DFT results

When an O atom (bonded to 1 Si at 1.61 Å, 1 In at 2.02 Å and 1 Zn at 2.30 Å; 2.6 Å from the defect's centre; 0.5 Å into the amorphous SiO2 from the interface) at an O vacancy with added F (charge +1; 2.1 Å into the amorphous SiO2 from the interface) in a stack of SiO2 on InGaZnO4 (both amorphous) is calculated with DFT-HSE06 (remark: one small model of the interface; includes a wider rearrangement of the stack; atoms move off their sites), the q_IAO(O) in the ground state is -0.95 e.
We ran r²SCAN+rVV10 with HSE06 band edges on a H_S center in 2H-WS2 (dopant-favourable growth limit, (Δμ_H, Δμ_S) = (-0.71, -1.37) eV with respect to the elements) (remark: the defect may not keep this charge in a larger cell; not checked against measurements) and found that its ΔEf(q = -3) with the Fermi energy at the VBM is 7.45 eV.
When the reaction Al(acac)(CH3)* → Al(CH3)* + acac* on Ru(10-15) (acac: acetylacetonate) is calculated with harmonic transition-state theory on rev-vdW-DF2 (remark: this method missed its lab check on barriers; the saddle is mainly another motion than the bond's breaking), the log10 of the forward rate coefficient in s⁻¹ at 200 °C is 3.8, the log10 of the forward rate coefficient in s⁻¹ at 300 °C is 5.7, the log10 of the forward rate coefficient in s⁻¹ at 400 °C is 7.1 and the log10(k_rev/s⁻¹) at 300 °C, per site at unit coverages is 4.6.
When the gas-phase DI process e⁻ + W(CO)4(PH3) → 2e⁻ + W(CO)3(PH3)⁺ + CO is calculated with r²SCAN-D4//ωB97X-D3(BJ) (remark: not checked against measurements), the thermochemical threshold at 0 K is 9.81 eV.
We ran DFT-r2SCAN on a Cu_Hf center in monoclinic HfO2 (lowest-energy configuration for each charge state) (remark: the supercell may bias an open shell's anisotropy; not checked against measurements) and found that its dE_f/dε_∥ ((001) biaxial strain, tension positive, charge state -2, EF = E_VBM) is -102 meV/% and its strain coefficient of the formation energy for uniaxial stress along [100], tension positive, charge state q = -2, EF = VBM is -70 meV/%.
We ran HSE06 + Boltzmann transport with a constant mean free path on Rh3Te4 (space group C2/m) (r2SCAN structure, axes b < c < a) (remark: the same calculation in r2SCAN missed its lab check) and found that its apparent carrier density 1/(e·abs(⟨RH⟩)) at 295 K is 1.97 ×10²² cm⁻³ and its Hall mobility per nm of mean free path at 295 K is 1.42 cm² V⁻¹ s⁻¹.
When interstitial H near the interfaces of Hf0.5Zr0.5O2 over SiO2 on Si(001) (1.4 Å into the amorphous Hf0.5Zr0.5O2 from interface 3, the second interface of SiO2 with Hf0.5Zr0.5O2, bonded to 1 O at charge +1, bonded to 2 Hf + 1 Zr at charge -1) is calculated with DFT-HSE06 (remark: one site in one model; includes a wider rearrangement of the stack; its depth differs with its charge; this method missed its lab check; includes rebonding), the configuration-coordinate difference ΔQ between the +1 and -1 charge states is 10.2 amu^½ Å.
We ran DD-r²SCAN on an Ir_Si center in β-Si3N4 (space group P63/m) (lowest-energy configuration for each charge state) (remark: not checked against measurements) and found that its lowest principal value of the elastic dipole tensor for q = +1, EF = E_VBM (positive = expansive) is 2.9 eV, its middle principal elastic dipole moment at charge +1, Fermi level at VBM (sign convention: positive expands the crystal) is 13.0 eV and its highest principal component of the elastic dipole tensor, P_max (charge state +1, Fermi level at the valence band maximum, positive for expansion of the host) is 13.3 eV.